Computed values

rev-vdW-DF2 predicts that H adsorbed on Ru(0001) (the most weakly bound atom of an adsorbed layer of 10.5 H atoms/nm² (6 per cell), with the others left on the surface, most stable site) (remark: metastable, as a structure with another adatom moved lies lower) has a vertical position of H above the clean surface's outermost atoms of 1.11 Å, a distance from the hydrogen atom to its nearest ruthenium neighbor of 1.88 Å, a distance from H to its nearest H neighbor in the adlayer of 2.72 Å and a Bader effective charge of H of -0.22 e.
rev-vdW-DF2 predicts that hydrogen incorporated at one Si lattice site 3.0 Å beneath the NiSi$_2$(111) surface (Si-terminated) (H sits at the side of the vacancy, whose formation is included) has a vertical position of H above the clean surface's outermost atoms of -2.76 Å, a H displacement from the ideal lattice site of 1.13 Å, a distance from the hydrogen atom to its nearest nickel neighbor of 1.58 Å, a distance from the hydrogen atom to its nearest silicon neighbor of 1.71 Å, a Bader effective charge of H of -0.35 e and a maximum host-atom displacement Δr$_{max}$ of 0.14 Å.